Computed values

Lu$_{5}$Si$_{3}$O in #69 / GGA-PBEsol / density of states N(E) averaged over approximately E$_{F}$ ± 0.4 eV 0.615 states/eV per atom
LaIr3Zn2 in P6/mmm, neutral B interstitial, 36-atom cell, from the pure elements / HSE (remark: doubtful: it includes the strain energy of another functional's geometry) / defect formation enthalpy ΔH$_{f}$ -0.4 eV
Ta$_{3}$Si$_{5}$C$_{8}$ in #156, Ge-on-C substitution (Ge$_\text{C}$) (site 3 of 8), 3.12% Ge / GGA-PBEsol / density of states N(E) averaged over approximately E$_{F}$ ± 0.4 eV 0.293 states/eV per atom
ScGe$_{3}$ in #63, neutral N at an interstitial site (N$_\text{i}$), 32-atom cell / GGA-PBEsol / density of states N(E) averaged over approximately E$_{F}$ ± 0.4 eV 0.325 states/eV per atom
Ba6IrPt in R-3, (11-20) surface, 7.6 Å film / r2SCAN+SOC / density of states N(E) averaged over approximately E$_{F}$ ± 0.2 eV 1.000 states/eV per atom
ScMnGe in #129, (001) facet, 6.7 Å film / PBEsol+SOC / surface energy per unit area 1.0 J m⁻²
stannite Cu$_{2}$ZnSnSe$_{4}$, Cl-on-Se substitution (Cl$_\text{Se}$), 1 in 16 / PET-OMat-S (machine-learned potential) / substitution energy -0.2 eV
CaMg$_{8}$Rh$_{4}$ in #12, neutral Mg on the Rh site (Mg$_\text{Rh}$), 26-atom cell, from the pure elements / MS0 (remark: doubtful: it includes the strain energy of another functional's geometry) / defect formation enthalpy ΔH$_{f}$ 1.2 eV
FePt$_{2}$Ni in #119, (100) facet, 7.4 Å film / HSE / E$_{vac}$ − E$_{F}$ 4.7 eV
Ag$_{3}$Cu$_{2}$Al$_{5}$ in #8, neutral Al vacancy defect (Vac$_\text{Al}$) (next to 4 Ag, 6 Al and 2 Cu), 30-atom cell, from the pure elements / HSE (remark: doubtful: it includes the strain energy of another functional's geometry) / defect formation enthalpy ΔH$_{f}$ 0.2 eV
LaNa2O6Ru in #139 / SevenNet-l3i5 (machine-learned potential) / V/N 15 A^3/atom
Bi$_{2}$OS$_{2}$ in #72, Sb-on-Bi substitution (Sb$_\text{Bi}$), 1 in 12 / BEEF-vdW (remark: doubtful: it includes the strain energy of another functional's geometry) / substitution energy 0.1 eV
In$_{2}$GaAs$_{3}$ in #146 / HSE / calculated max. energy gap near E$_{F}$ 0.476 eV / calculated highest occupied to lowest unoccupied eigenvalue gap 0.476 eV
RuGa2Al6 in P31m, neutral Al vacancy (13-fold site), 27-atom cell, from the pure elements / HSE (remark: doubtful: it includes the strain energy of another functional's geometry) / defect formation enthalpy ΔH$_{f}$ 0.7 eV
BaVS3 in Cmc21, (110) surface, 23.0 Å film / GGA-PBEsol / magnetization M 0.1 μB per atom
La$_{3}$CSb in #194, Pb-on-Sb substitution (Pb$_\text{Sb}$), 1 in 6 / PET-MAD-S 1.6 (machine-learned potential) / substitution energy 0.8 eV